DFT results

SnZrNb2S8 (space group P3m1), neutral Nb vacancy (site 1 of 2), 48-atom cell, from the pure elements / r2SCAN+D3(BJ) / formation energy E_f: 4.7 eV
Ti5Ru4Rh(110) surface (space group P4/mmm), 6.5 Å film / r²SCAN / electron work function: 4.6 eV
Mg4IrCu2(0001) surface (space group R-3m), 7.0 Å film / GGA-PBEsol / DOS within ~0.2 eV of EF: 0.632 states/eV per atom
Ti3Ga(100) surface (space group Pmmn), 9.2 Å film / WC (remark: doubtful: it includes the strain energy of another functional's geometry) / surface energy γ: 2.0 J/m2